First-principles data

Calculations on Sn substituting for Al at the Σ5 (310)[001] symmetric tilt grain boundary in CsCl-type IrAl (substituting for Al 1.3 Å from the boundary plane, one solute atom per 0.85 nm²) with DFT (r2SCAN) (remark: not checked against measurements) yield a segregation energy from a substitutional site in bulk IrAl (negative if bound) of -1.48 eV.